Relaxed structures from a DFT study of these cases:
- C on O's site with added H near the interface of amorphous HfO2 on amorphous InGaZn4O7
- C on O's site near the interface of amorphous HfO2 on amorphous InGaZn4O7

They can include metastable forms and reference structures, such as a clean host or a free molecule. Learned potentials proposed many of the starting structures, and made any amorphous part.

A periodic cell (CGa11HHf40In11O156Zn44, charge +5), relaxed in HSE06:
264
Lattice="11 0 0 0 11 0 0 0 26.5684" pbc="T T T"
O 5.093 2.587 0.022
O 4.407 8.586 0.162
O 10.948 7.12 0.512
O 2.918 6.525 0.575
O 6.822 8.918 0.824
O 9.752 9.492 0.802
In 1.439 2.522 0.87
Zn 7.321 6.998 1.035
Zn 0.184 10.798 1.011
Zn 2.736 8.432 1.237
O 1.263 4.508 1.377
O 6.055 5.443 1.364
In 8.022 10.476 1.464
Zn 5.864 1.754 1.635
O 1.825 10.009 1.644
O 5.124 10.928 1.574
Zn 4.304 6.086 1.878
O 10.824 1.594 2.003
Zn 10.107 7.907 2.118
O 7.801 1.374 2.187
Zn 3.292 0.113 2.264
Zn 5.579 9.061 2.304
O 2.595 1.942 2.528
Ga 9.232 2.348 2.718
O 8.737 4.087 2.703
Zn 6.754 4.286 2.739
O 8.384 7.187 2.737
O 4.171 7.908 2.745
Zn 1.374 5.262 3.079
O 5.515 2.838 3.315
O 7.033 9.84 3.5
O 3.357 5.537 3.612
Zn 0.875 1.844 3.734
O 0.017 6.474 3.762
In 3.547 3.324 3.864
O 10.142 9.165 3.907
In 8.904 5.667 4.107
O 3.811 10.899 4.238
O 1.472 3.629 4.294
Ga 3.609 7.276 4.375
Zn 8.177 8.577 4.357
Zn 5.69 10.765 4.416
O 9.802 1.878 4.474
O 6.908 4.915 4.624
O 2.104 8.394 4.621
Zn 9.961 10.946 4.698
Ga 0.306 7.99 4.777
O 1.069 0.329 5.194
Ga 2.546 10.103 5.253
Zn 6.193 3.298 5.351
O 4.892 7.606 5.613
Zn 0.702 4.71 5.671
O 8.093 7.188 5.708
Zn 6.298 6.307 5.816
O 4.274 3.124 5.851
O 9.761 4.959 5.913
Zn 9.36 3.025 6.062
O 8.776 10.517 6.157
O 5.787 0.02 6.357
O 10.945 7.985 6.57
O 2.009 5.679 6.746
Ga 0.972 1.331 6.766
Zn 4.415 1.414 6.797
O 7.531 2.458 6.753
O 0.225 2.964 6.888
Zn 4.988 9.068 6.912
Ga 7.497 0.533 6.96
O 3.08 9.613 6.958
Zn 3.656 4.689 7.133
O 5.555 5.127 7.342
In 9.324 6.618 7.344
Zn 9.981 9.592 7.419
O 2.619 1.154 7.573
Zn 1.467 7.296 7.822
O 10.976 0.267 7.947
Zn 0.977 4.276 8.176
O 5.915 8.489 8.518
Ga 2.4 10.434 8.54
O 5.162 1.965 8.589
In 6.522 3.561 8.594
O 7.827 5.449 8.622
O 10.935 5.891 8.623
O 7.554 0.089 8.749
O 9.197 8.335 8.654
O 2.742 4 8.889
In 5.823 6.415 9.045
O 1.365 8.916 9.047
O 3.675 6.871 9.241
Zn 3.25 2.189 9.353
Zn 5.701 0.324 9.497
Ga 0.096 0.965 9.632
H 8.211 5.533 9.551
O 3.989 10.429 9.601
O 0.094 2.897 9.7
In 7.607 9.035 9.785
Zn 4.232 8.56 9.87
O 1.827 0.67 10.039
O 5.32 4.617 10.15
Ga 10.577 5.639 10.415
Zn 8.063 1.038 10.469
In 3.288 5.271 10.514
O 7.321 2.81 10.555
C 10.715 3.641 10.666
In 0.112 8.788 10.705
O 9.883 0.368 10.831
O 6.606 7.413 10.864
O 8.813 5.646 10.972
O 6.8 10.664 11.177
O 3.835 2.008 11.27
O 0.617 6.835 11.324
O 9.129 8.667 11.373
Zn 5.496 3.134 11.512
In 3.265 10.936 11.641
O 10.2 3.144 11.706
Zn 8.259 4.005 11.792
O 4.32 9.009 11.885
O 2.082 4.528 12.073
O 1.548 9.694 12.058
O 3.864 6.502 12.216
Zn 8.402 7.023 12.296
Ga 5.404 7.529 12.251
Zn 2.376 2.647 12.414
Zn 10.356 1.288 12.518
Zn 2.604 8.042 12.501
Zn 8.653 9.992 12.636
Zn 6.052 10.883 13.044
Zn 0.796 5.853 13.103
O 5.085 4.016 13.203
O 1.003 1.486 13.403
O 4.178 0.352 13.543
O 8.884 0.791 13.617
O 6.417 1.795 13.614
Zn 3.455 5.085 13.583
O 6.463 6.977 13.634
O 8.111 3.999 13.716
O 9.654 6.435 13.744
Zn 0.979 10.439 13.836
O 7.192 9.528 13.947
O 1.574 7.498 14.018
O 10.162 9.716 14.021
Zn 6.393 5.022 14.175
O 2.907 2.933 14.301
Ga 8.064 2.236 14.414
Hf 4.791 2.37 14.64
O 0.39 4.656 14.582
Zn 10.593 7.939 14.551
Hf 1.013 2.83 15.116
Hf 9.453 5.027 15.231
O 3.217 5.856 15.316
Zn 3.962 10.442 15.312
O 9.697 2.941 15.431
O 2.029 10.073 15.396
Hf 8.627 10.33 15.402
Hf 6.736 7.921 15.515
O 7.496 5.747 15.668
O 4.447 8.567 15.77
O 5.258 3.951 15.934
Hf 2.477 7.743 15.913
O 8.742 8.213 15.914
O 7.799 1.243 16.062
O 4.884 1.015 16.152
O 0.498 8.126 16.34
O 0.518 1.471 16.48
O 6.867 9.813 16.501
O 2.108 3.439 16.727
O 9.897 10.623 16.838
Hf 3.561 4.75 16.978
O 9.885 5.828 17.075
O 5.867 6.988 17.103
Hf 1.151 10.518 17.245
Hf 9.463 1.927 17.33
Hf 6.272 0.47 17.493
Hf 6.733 5.056 17.473
Hf 10.043 7.771 17.62
O 8.118 3.644 17.682
O 3.147 6.594 17.69
O 2.643 9.015 17.693
O 2.415 0.767 18.131
O 10.623 3.469 18.138
Hf 4.508 8.158 18.072
Hf 1.326 2.37 18.48
O 5.041 4.475 18.457
O 5.148 10.089 18.542
O 8.007 0.855 18.674
O 10.705 0.995 18.729
O 8.603 8.717 18.734
O 0.115 9.361 18.696
O 7.823 6.073 18.812
O 2.53 4.027 19.119
Hf 9.489 4.866 19.131
O 5.506 1.696 19.165
O 0.396 6.859 19.244
Hf 9.503 10.545 19.545
O 5.61 7.581 19.748
Hf 4.374 3.358 20.063
Hf 1.756 5.622 20.232
Hf 4.465 10.989 20.238
O 8.75 3.419 20.32
Hf 7.721 7.697 20.262
Hf 1.189 8.759 20.299
O 2.546 10.283 20.402
Hf 7.312 1.925 20.581
O 1.03 2.11 20.561
O 2.785 7.457 20.552
O 10.963 4.65 20.663
O 9.099 0.986 21.016
O 3.583 1.657 21.014
O 9.006 6.34 20.955
O 0.098 10.369 21.05
O 6.048 3.544 21.086
O 8.701 9.341 21.089
O 6.269 0.3 21.225
O 3.629 4.989 21.209
Hf 10.319 2.626 21.458
Hf 4.708 7.396 21.587
O 4.632 9.486 21.712
Hf 1.796 0.648 21.807
O 0.082 7.995 21.994
O 6.721 8.128 22.129
O 1.401 5.894 22.307
Hf 10.193 5.871 22.494
O 5.832 5.941 22.574
O 7.569 2.36 22.672
Hf 9.864 9.847 22.706
Hf 6.277 10.082 22.838
O 0.028 1.16 22.872
O 1.786 3.304 23.01
O 1.871 9.716 22.952
O 10.265 3.869 23.062
Hf 6.541 4.09 23.051
Hf 3.023 4.705 23.16
O 3.587 7.262 23.285
Hf 1.57 7.727 23.436
O 8.265 5.409 23.498
O 8.16 10.727 23.455
O 4.654 3.501 23.719
O 8.919 8.143 23.673
O 2.509 1.023 23.756
Hf 7.139 7.093 24.015
O 5.641 0.531 24.223
Hf 0.586 2.459 24.462
O 0.004 6.692 24.463
O 5.848 8.783 24.513
Hf 7.78 1.41 24.59
O 10.86 9.603 24.579
O 2.51 5.724 24.83
Zn 9.146 4.049 24.865
Hf 1.881 10.446 24.911
Hf 4.049 1.925 24.985
O 9.57 2.005 24.96
O 7.198 3.46 24.995
O 5.635 6.043 25.208
O 2.213 8.447 25.258
Hf 3.991 7.192 25.39
O 2.402 2.923 25.639
Hf 9.875 8.095 25.57
O 10.972 4.09 25.652
O 3.643 0.048 25.828
O 8.182 7.048 25.856
O 0.842 0.874 25.999
Hf 5.512 10.168 26.095
O 7.27 0.291 26.222
Zn 5.918 4.348 26.239
Hf 1.081 5.656 26.305

A periodic cell (CGa11HHf40In11O156Zn44, charge +5), relaxed in HSE06:
264
Lattice="11 0 0 0 11 0 0 0 26.5684" pbc="T T T"
O 4.391 8.571 0.133
O 10.92 7.142 0.525
O 2.921 6.483 0.597
O 9.695 9.549 0.785
In 1.452 2.499 0.85
O 6.764 8.981 0.934
Zn 7.298 7.096 1.04
Zn 0.168 10.809 0.991
O 6.128 5.542 1.294
Zn 2.762 8.39 1.258
Zn 5.813 1.79 1.446
O 1.225 4.479 1.39
In 7.973 10.551 1.486
O 5.081 10.972 1.541
O 1.786 9.946 1.608
Zn 4.361 6.035 1.889
O 10.81 1.593 1.986
Zn 10.059 8.028 2.066
O 7.751 1.447 2.207
Zn 3.247 0.045 2.251
O 2.544 1.856 2.525
Zn 5.539 9.201 2.472
O 5.29 3.191 2.645
Ga 9.237 2.357 2.711
O 8.786 4.11 2.695
Zn 6.808 4.317 2.676
O 4.213 7.883 2.747
O 8.422 7.212 2.77
Zn 1.489 5.186 3.087
O 3.398 5.512 3.63
O 7.006 9.991 3.606
Zn 0.884 1.853 3.733
In 3.644 3.212 3.79
O 10.171 9.114 3.9
O 0.117 6.277 3.984
In 8.934 5.653 4.118
O 3.881 10.615 4.14
Zn 8.116 8.591 4.312
Zn 5.696 0.211 4.446
O 1.622 3.559 4.404
Ga 3.615 7.246 4.358
O 9.85 1.86 4.458
O 6.931 4.853 4.604
O 2.106 8.333 4.681
Zn 10.031 10.915 4.685
Ga 0.31 7.93 4.787
O 1.138 0.285 5.205
O 4.881 2.205 5.227
Ga 2.605 10.04 5.265
Zn 0.692 4.802 5.587
Zn 6.285 3.426 5.666
O 8.063 7.182 5.683
O 4.83 7.47 5.696
Zn 6.298 6.259 5.765
O 9.734 4.905 5.955
Zn 9.417 2.962 6.091
O 8.937 10.607 6.235
O 5.916 10.872 6.424
O 10.882 7.956 6.567
Ga 1.059 1.304 6.753
O 1.943 5.711 6.798
Zn 5.167 9.059 6.761
Zn 4.513 1.277 6.867
O 7.645 2.418 6.913
O 0.232 2.879 6.934
Ga 7.571 0.497 7.023
O 3.174 9.648 7.007
O 5.529 4.822 7.186
In 9.224 6.54 7.362
Zn 10.01 9.545 7.439
Zn 3.655 5.202 7.48
O 2.703 1.209 7.592
Zn 1.274 7.28 7.828
O 0.249 0.106 8.009
Zn 0.996 4.244 8.116
O 5.954 8.383 8.466
Ga 2.355 10.465 8.547
O 5.214 1.893 8.635
O 10.9 5.845 8.607
O 9.188 8.281 8.644
In 6.604 3.498 8.663
O 7.809 5.401 8.652
O 7.585 0.026 8.807
O 2.726 4.028 8.957
In 6.005 6.357 9.142
O 3.829 6.62 9.051
O 1.511 8.796 9.13
Zn 3.311 2.224 9.349
Zn 4.025 8.449 9.272
Zn 5.694 0.237 9.557
Ga 0.156 0.95 9.656
O 0.118 2.87 9.723
O 3.991 10.275 9.668
In 7.629 9.025 9.778
H 8.315 5.563 9.966
O 1.888 0.66 10.067
O 5.39 4.571 10.19
Ga 10.615 5.596 10.388
Zn 8.084 0.987 10.515
O 7.363 2.759 10.609
In 3.377 5.212 10.585
C 10.717 3.616 10.673
O 9.927 0.357 10.829
In 0.169 8.765 10.779
O 8.782 5.61 10.918
O 6.669 7.438 10.933
O 6.806 10.63 11.217
O 3.862 1.996 11.27
O 0.566 6.791 11.34
O 9.157 8.669 11.366
Zn 5.557 3.032 11.596
O 10.19 3.138 11.716
In 3.29 10.921 11.662
Zn 8.262 3.953 11.842
O 2.118 4.539 12.11
O 3.862 6.618 12.112
O 1.573 9.703 12.094
Zn 8.357 7.062 12.31
Ga 5.414 7.645 12.269
Zn 2.414 2.64 12.446
O 4.437 9.189 12.363
Zn 10.358 1.273 12.539
Zn 8.599 9.998 12.615
Zn 2.712 8.156 12.662
Zn 0.816 5.882 13.113
Zn 5.917 10.783 13.076
O 5.05 4.051 13.187
O 1.003 1.508 13.412
O 6.37 1.801 13.546
O 4.083 0.496 13.614
O 8.852 0.806 13.59
Zn 3.462 5.154 13.575
O 8.062 4.009 13.731
O 9.589 6.443 13.716
O 6.411 6.983 13.66
O 7.176 9.52 13.947
Zn 0.955 10.463 13.869
O 1.549 7.525 14.027
O 10.138 9.728 13.991
Zn 6.339 5.045 14.209
O 2.888 2.997 14.33
Ga 8.011 2.232 14.395
Zn 10.535 7.945 14.548
Hf 4.761 2.38 14.628
O 0.355 4.698 14.569
Hf 0.992 2.875 15.115
Hf 9.42 5.037 15.235
O 3.222 5.916 15.298
O 9.679 2.958 15.415
O 1.992 10.077 15.427
Hf 8.598 10.342 15.385
Zn 3.916 10.493 15.353
Hf 6.711 7.932 15.529
O 7.481 5.776 15.678
O 4.404 8.62 15.823
O 5.252 3.999 15.915
Hf 2.43 7.78 15.941
O 8.722 8.23 15.911
O 7.767 1.262 16.036
O 4.873 1.064 16.169
O 0.448 8.118 16.329
O 0.516 1.51 16.47
O 6.849 9.835 16.495
O 2.065 3.507 16.728
O 9.888 10.671 16.787
Hf 3.546 4.787 16.958
O 9.871 5.827 17.07
O 5.822 6.997 17.102
Hf 9.452 1.931 17.307
Hf 1.114 10.561 17.276
Hf 6.255 0.491 17.497
Hf 6.707 5.068 17.472
Hf 10.014 7.77 17.631
O 8.092 3.656 17.667
O 3.109 6.615 17.683
O 2.58 9.027 17.738
O 2.411 0.807 18.12
O 10.586 3.464 18.144
Hf 4.473 8.183 18.075
O 5.008 4.489 18.445
Hf 1.309 2.402 18.473
O 5.119 10.112 18.533
O 8.001 0.876 18.651
O 10.715 0.975 18.695
O 8.567 8.744 18.722
O 0.068 9.371 18.685
O 7.81 6.102 18.792
O 2.506 4.043 19.123
Hf 9.463 4.88 19.128
O 5.492 1.714 19.162
O 0.374 6.874 19.23
Hf 9.476 10.562 19.546
O 5.587 7.605 19.74
Hf 4.35 3.377 20.061
Hf 4.445 0.007 20.237
Hf 1.734 5.633 20.23
O 8.722 3.447 20.32
Hf 7.696 7.718 20.254
Hf 1.171 8.768 20.277
O 2.525 10.295 20.385
O 0.998 2.125 20.545
O 2.764 7.47 20.55
Hf 7.289 1.949 20.572
O 10.941 4.665 20.649
O 8.986 6.36 20.934
O 9.084 1.016 20.991
O 3.56 1.671 21.007
O 0.08 10.379 21.037
O 6.035 3.572 21.063
O 8.685 9.361 21.083
O 6.265 0.305 21.197
O 3.602 5.002 21.203
Hf 10.296 2.655 21.456
Hf 4.69 7.421 21.582
O 4.609 9.51 21.715
Hf 1.758 0.656 21.784
O 0.068 7.998 21.975
O 6.706 8.159 22.115
O 1.376 5.896 22.303
Hf 10.156 5.908 22.492
O 5.839 5.97 22.52
O 7.539 2.379 22.658
Hf 9.852 9.867 22.702
Hf 6.273 10.109 22.827
O 10.992 1.171 22.854
O 1.847 9.706 22.938
O 1.76 3.301 22.994
Hf 6.527 4.125 23.032
O 10.242 3.895 23.057
Hf 2.987 4.713 23.152
O 3.572 7.24 23.283
Hf 1.557 7.725 23.419
O 8.258 5.452 23.483
O 8.154 10.753 23.452
O 4.634 3.518 23.644
O 8.926 8.15 23.64
O 2.456 1.01 23.724
Hf 7.121 7.129 23.995
O 5.628 0.551 24.18
Hf 0.566 2.456 24.454
O 10.986 6.707 24.464
O 5.871 8.817 24.507
Hf 7.751 1.441 24.585
O 10.837 9.63 24.577
O 2.474 5.711 24.839
Hf 4.032 1.92 24.881
Zn 9.146 4.068 24.852
Hf 1.869 10.435 24.901
O 9.552 2.009 24.954
O 7.219 3.509 24.966
O 5.617 6.046 25.138
O 2.19 8.431 25.245
Hf 3.959 7.16 25.393
Hf 9.864 8.115 25.549
O 2.386 2.908 25.61
O 10.964 4.1 25.646
O 3.633 0.044 25.781
O 8.142 7.143 25.847
O 0.832 0.869 25.987
Hf 5.482 10.163 26.105
O 7.228 0.329 26.225
Zn 5.934 4.388 26.229
Hf 1.056 5.66 26.328
O 5.124 2.602 26.38

A periodic cell (CGa11Hf40In11O156Zn44, charge +4), relaxed in HSE06:
263
Lattice="11 0 0 0 11 0 0 0 26.5684" pbc="T T T"
O 4.4 8.571 0.136
O 10.945 7.105 0.494
O 2.922 6.497 0.565
O 6.807 8.91 0.826
O 9.744 9.471 0.798
In 1.42 2.508 0.875
Zn 7.313 6.992 1.042
Zn 0.166 10.79 1.017
Zn 2.739 8.414 1.228
O 1.245 4.498 1.377
O 6.06 5.441 1.364
In 8.017 10.462 1.468
O 5.108 10.912 1.545
Zn 5.838 1.743 1.596
O 1.823 9.997 1.594
Zn 4.307 6.066 1.886
O 10.799 1.583 1.996
Zn 10.123 7.874 2.125
O 7.788 1.363 2.178
Zn 3.279 0.097 2.256
Zn 5.572 9.066 2.321
O 2.555 1.909 2.529
Ga 9.211 2.339 2.724
O 8.716 4.078 2.702
O 8.378 7.194 2.731
O 4.152 7.91 2.718
Zn 6.723 4.248 2.774
O 5.426 2.862 3.15
Zn 1.362 5.267 3.084
O 7.03 9.848 3.493
O 3.337 5.551 3.609
Zn 0.86 1.845 3.742
O 0.007 6.527 3.687
In 3.549 3.309 3.845
O 10.142 9.192 3.907
In 8.894 5.667 4.097
O 3.827 10.863 4.206
O 1.473 3.634 4.279
Ga 3.594 7.288 4.359
Zn 8.19 8.595 4.35
Zn 5.711 10.815 4.415
O 9.81 1.877 4.475
O 6.887 4.941 4.619
O 2.091 8.402 4.632
Zn 9.973 10.953 4.727
Ga 0.289 7.996 4.777
O 1.092 0.338 5.217
Ga 2.566 10.108 5.257
O 4.902 7.648 5.556
Zn 6.135 3.572 5.702
Zn 0.722 4.673 5.699
O 8.118 7.208 5.694
O 4.233 3.093 5.831
Zn 6.316 6.382 5.808
O 9.786 4.947 5.863
Zn 9.376 3.029 6.071
O 8.79 10.518 6.184
O 5.818 0.054 6.348
O 10.9 7.965 6.56
Ga 1.01 1.328 6.802
Zn 4.45 1.427 6.817
O 7.586 2.473 6.817
O 1.985 5.696 6.76
O 0.258 2.965 6.902
Zn 5.033 9.079 6.886
O 3.133 9.627 6.949
Ga 7.519 0.552 6.984
Zn 3.621 4.718 7.16
O 5.52 5.049 7.22
In 9.258 6.553 7.379
Zn 10.005 9.583 7.427
O 2.659 1.139 7.608
Zn 1.403 7.293 7.808
O 10.972 0.287 7.959
Zn 0.948 4.275 8.24
O 7.808 5.414 8.445
O 6.083 8.457 8.365
O 5.223 2.006 8.596
O 10.888 5.877 8.628
Ga 2.469 10.383 8.562
In 6.674 3.587 8.654
O 7.573 0.092 8.773
O 9.343 8.365 8.781
O 2.736 4.011 8.9
In 5.977 6.371 8.976
O 1.373 8.899 9.014
O 3.824 6.876 9.213
Zn 3.297 2.211 9.34
Zn 5.719 0.374 9.53
O 4.056 10.367 9.623
Ga 0.134 0.948 9.651
O 0.085 2.892 9.739
In 7.638 9.044 9.779
Zn 4.49 8.523 9.895
O 1.867 0.641 10.036
O 5.362 4.61 10.142
Ga 10.349 5.65 10.387
Zn 8.093 1.031 10.492
In 3.347 5.312 10.485
O 7.336 2.785 10.613
In 0.021 8.728 10.61
C 10.617 3.644 10.662
O 9.907 0.353 10.841
O 6.383 7.58 10.767
O 8.693 5.722 11.145
O 6.803 10.686 11.2
O 3.846 1.991 11.26
O 0.492 6.796 11.295
O 9.064 8.666 11.439
Zn 5.49 3.137 11.496
In 3.25 10.914 11.636
O 10.143 3.147 11.72
Zn 8.198 4.047 11.826
O 2.105 4.542 12.035
O 4.309 9.054 12.018
O 1.5 9.668 12.015
O 3.853 6.521 12.23
Ga 5.384 7.553 12.296
Zn 2.381 2.662 12.382
Zn 10.355 1.305 12.516
Zn 8.429 7.064 12.468
Zn 2.577 8.058 12.479
Zn 8.635 10.031 12.65
Zn 0.764 5.833 13.048
Zn 6.018 10.869 13.038
O 5.092 4.018 13.203
O 1.013 1.484 13.388
O 4.158 0.398 13.555
O 8.897 0.795 13.634
O 6.419 1.781 13.629
Zn 3.437 5.078 13.563
O 6.527 6.981 13.606
O 8.107 3.997 13.775
O 9.694 6.44 13.845
Zn 0.977 10.427 13.793
O 1.579 7.473 14.011
O 7.181 9.54 13.982
O 10.16 9.721 14.056
Zn 6.393 5.017 14.192
O 2.903 2.953 14.279
Ga 8.058 2.229 14.426
Hf 4.783 2.362 14.622
O 0.392 4.631 14.563
Zn 10.649 7.954 14.556
Hf 1.016 2.812 15.104
Hf 9.465 5.007 15.267
O 3.233 5.851 15.309
Zn 3.965 10.442 15.296
O 9.725 2.914 15.438
O 2.03 10.071 15.367
Hf 8.634 10.331 15.418
Hf 6.749 7.928 15.522
O 7.502 5.771 15.677
O 4.459 8.564 15.746
O 5.264 3.955 15.933
Hf 2.497 7.736 15.89
O 8.743 8.225 15.938
O 7.8 1.242 16.075
O 4.881 1.02 16.155
O 0.523 8.145 16.354
O 0.529 1.453 16.489
O 6.868 9.81 16.527
O 2.119 3.421 16.717
O 9.887 10.623 16.878
Hf 3.562 4.742 16.969
O 9.895 5.844 17.102
O 5.864 6.991 17.104
Hf 1.166 10.501 17.224
Hf 9.465 1.929 17.335
Hf 6.266 0.471 17.495
Hf 6.725 5.06 17.467
Hf 10.053 7.79 17.619
O 8.132 3.66 17.651
O 3.148 6.591 17.682
O 2.666 9.022 17.665
O 2.409 0.749 18.142
O 10.633 3.48 18.123
Hf 4.509 8.156 18.071
Hf 1.327 2.362 18.472
O 5.038 4.472 18.456
O 5.144 10.089 18.548
O 7.997 0.86 18.682
O 8.61 8.712 18.742
O 0.129 9.374 18.7
O 10.684 1.028 18.757
O 7.806 6.061 18.823
O 2.529 4.022 19.11
Hf 9.488 4.869 19.122
O 5.497 1.696 19.168
O 0.411 6.878 19.254
Hf 9.502 10.55 19.541
O 5.607 7.582 19.748
Hf 4.372 3.353 20.06
Hf 1.76 5.621 20.221
Hf 4.461 10.985 20.241
O 8.751 3.406 20.297
Hf 7.72 7.693 20.263
Hf 1.182 8.753 20.309
O 2.547 10.274 20.408
O 2.79 7.457 20.546
Hf 7.307 1.921 20.586
O 1.044 2.111 20.562
O 10.965 4.647 20.646
O 9.013 6.338 20.944
O 9.091 0.981 21.025
O 3.585 1.651 21.023
O 6.048 3.548 21.079
O 8.698 9.343 21.09
O 0.095 10.37 21.051
O 6.27 0.289 21.218
O 3.623 4.984 21.201
Hf 10.321 2.617 21.441
Hf 4.706 7.399 21.588
O 4.63 9.484 21.719
Hf 1.792 0.64 21.806
O 0.075 7.994 21.995
O 6.722 8.123 22.121
O 1.397 5.89 22.294
Hf 10.193 5.861 22.486
O 5.827 5.94 22.564
O 7.552 2.36 22.671
Hf 9.858 9.853 22.707
Hf 6.285 10.078 22.836
O 0.019 1.155 22.863
O 1.78 3.299 23.014
O 10.256 3.86 23.042
Hf 6.533 4.092 23.049
O 1.869 9.704 22.955
Hf 3.017 4.701 23.15
O 3.58 7.25 23.281
Hf 1.56 7.717 23.437
O 8.264 5.411 23.484
O 8.159 10.737 23.453
O 4.645 3.495 23.699
O 8.903 8.157 23.678
O 2.482 1.014 23.756
Hf 7.136 7.092 24.016
O 5.638 0.526 24.209
O 10.987 6.683 24.446
Hf 0.581 2.442 24.46
O 5.859 8.779 24.502
Hf 7.766 1.412 24.595
O 10.854 9.596 24.577
O 2.494 5.712 24.818
O 9.562 1.999 24.95
Zn 9.144 4.047 24.852
Hf 1.874 10.431 24.92
Hf 4.037 1.917 24.964
O 7.203 3.469 24.99
O 5.631 6.028 25.192
O 2.199 8.428 25.257
Hf 3.982 7.168 25.386
O 2.392 2.908 25.644
O 10.965 4.08 25.638
Hf 9.866 8.09 25.571
O 3.64 0.038 25.808
O 8.174 7.039 25.855
O 0.826 0.863 25.992
Hf 5.508 10.157 26.093
O 7.271 0.276 26.215
Zn 5.927 4.346 26.254
Hf 1.077 5.639 26.306
O 5.105 2.572 26.53
